First-principles data

| formula | space group | case | functional | result |
|---|---|---|---|---|
| Ba2AuCu | R3m | +1.2% uniaxial strain along [1-100] | r2SCAN | V/N 38.5 Å³ per atom |
| KLiS | P63/mmc | - | AM05 | calculated minimum direct band gap 2.797 eV |